Task: estimate the r²SCAN+rVV10 result for RaPbI4 (space group No. 12).
Answer: cell volume per atom 48.4 Å³ per atom

Q: What does HSE06 give for Na2CaPuO4 (space group P2/m)?
A: The calculated bandgap is 3.46 eV.

Q: What does HSE06 give for KNa2At3 (space group No. 139)?
A: The calculated bandgap is 3.46 eV.

Task: estimate the r²SCAN result for Sc4Ag3Sn (space group No. 123).
Answer: mean Bader effective charge QB of Sc 1.51 e, mean Bader effective charge QB of Ag -1.48 e and mean Bader effective charge QB of Sn -1.62 e